Computed values

Task: estimate the r2SCAN result for the recoil ejection of Cu from the surface of clean (110) surface of copper (kick along the outward normal to the Cu atom, which has 11 Cu-Cu bonds to the surface and lies 1.14 Å below the highest atom, 0.72 nm² cell at 0 K) (remark: this method missed its lab check on differences between elements' cohesive energies).
Answer: energy to remove a neutral Cu atom to infinity without relaxation 4.96 eV

Task: estimate the HSE06 on r²SCAN geometries result for the recoil ejection of SiH from the surface of Si(111), with one H on each top Si atom (kick along the outward normal to the group SiH as a whole, which has 3 Si-Si bonds to the surface and whose Si lies 1.50 Å below the highest atom, 1.15 nm² cell at 0 K) (remark: the same calculation in r2SCAN missed its lab check on differences between elements' cohesive energies).
Answer: unrelaxed removal energy of neutral SiH (all atoms fixed) 7.10 eV

Task: estimate the r2SCAN result for the recoil ejection of Cl from the surface of β-Si3N4(0001) with 6.0 NH2 and 6.0 NH per nm², then modified (NH2 replaced by Cl: 0.7 per nm²) (Cl coordinated to 1 Si of the surface, topmost atom 0.48 Å higher, Cl kicked straight out along the normal, lateral cell area 1.50 nm², 0 K) (remark: not checked against measurements).
Answer: energy to remove a neutral Cl atom to infinity without relaxation 4.93 eV

Task: estimate the r2SCAN result for the recoil ejection of Cl from the surface of initially bare TiN(100), then modified (N replaced by 3 Cl: 2.8 per nm²) (kick along the outward normal to the Cl atom, which has 2 Cl-Ti bonds to the surface and is outermost, 0.71 nm² cell at 0 K) (remark: not checked against measurements).
Answer: energy to remove a neutral Cl atom to infinity without relaxation 4.93 eV